Computed values

Ir8Co (I4/mmm, tetragonal) by PET-OMat-S (machine-learned potential) (remark: without LO-TO splitting) → top optical phonon 194 cm-1
CaSeF (C2/m, monoclinic) by r2SCAN meta-GGA (remark: without LO-TO splitting) → top optical phonon 354 cm-1
ZrCoNiZn (F222, orthorhombic) by PET-OMat-S (machine-learned potential) (remark: doubtful: it relaxed to a cell whose proportions differ from the given one's by over 8%; without LO-TO splitting) → top optical phonon 222 cm-1
Ga2B2N3Sb (R3m, rhombohedral) by PET-OMAD-S (machine-learned potential) (remark: without LO-TO splitting) → top optical phonon 1088 cm-1